| Formula | Symmetry | Case | Method | Density of states within about 0.4 eV of the Fermi level [states/eV per atom] |
|---|---|---|---|---|
| Pd₃SbO₈ | No. 166 | - | r²SCAN | 0.454 |
| TiNb₅Mo₆ | No. 71 | V_Nb⁰ (site 2 of 3), 24-atom cell | r²SCAN | 0.929 |
| CaLaAg₄Si₄ | No. 123 | - | SCAN+rVV10 | 0.263 |
| TiMoGe₄ | No. 12 | V_Mo⁰, 36-atom cell | HSE | 0.360 |